PBEsol predicts that cubic TaHfWMo (space group F-43m, #216) has a formation energy per atom of 0.0 eV atom⁻¹. PET-OMat-S (machine-learned potential) predicts that Cd3HgSSe2Te (space group Cm) has a formation energy per atom of -0.5 eV atom⁻¹. PBEsol predicts that cubic TaCr (space group Pm-3m, #221) has a formation energy per atom of 0.0 eV atom⁻¹. r2SCAN+SOC gives SrLaSbS (space group R3m) a formation energy per atom of -1.9 eV atom⁻¹. RPA@r2SCAN predicts that orthorhombic KH2I (space group Pmmn, #59) has a formation energy per atom of -0.9 eV atom⁻¹. MACE-MPA-0+D3(BJ) (machine-learned potential) predicts that monoclinic In2Ga4Te3SSe2 (space group Cm, #8) has a formation energy per atom of -0.4 eV atom⁻¹. HSE06 predicts that cubic Cs2SrCdBr6 (space group Fm-3m, #225) has a formation energy per atom of -1.8 eV atom⁻¹. MS0 gives stannite Ag2CdGeSe4 a formation energy per atom of -0.3 eV atom⁻¹. HSE06 gives ZnGePAs (space group R3m) a formation energy per atom of -0.2 eV atom⁻¹. rSCAN gives HfIrCuIn (space group F-43m) a formation energy per atom of -0.5 eV atom⁻¹. PBEsol predicts that cubic Ba3MgO (space group Pm-3m, #221) has a formation energy per atom of -1.1 eV atom⁻¹. vdW-DF3-opt1 gives trigonal HfSnSe3Te (space group P3m1, #156) a formation energy per atom of -0.7 eV atom⁻¹.